First-principles data

| Formula | Case | Theory | Remark | Average effective coordination number of Ga | ⟨d_bond⟩ of Ga [Å] | Mean net atomic charge of Ga from Bader analysis [e] | Mean N–cation coordination number | ⟨d_bond⟩ of N [Å] | Mean net atomic charge of N from Bader analysis [e] |
|---|---|---|---|---|---|---|---|---|---|
| unsupported w-ZnO(101̄0) film (P6_3mc, 6 cation layers) | 2×1 cell, bare, doped with 1 Ga for Zn and 1 N for O per 34 Å² cell, dopants in the middle layers | r²SCAN+rVV10 | not checked against measurements | 3.9 | 1.883 | 1.77 | 4 | 1.920 | -1.52 |